DFT results

Compound, Space group, Method, Calculated band-gap energy [eV]
ordered Zr0.5Ti0.5Se2Br2, "C2, #5", HSE06+D3(BJ), 1.69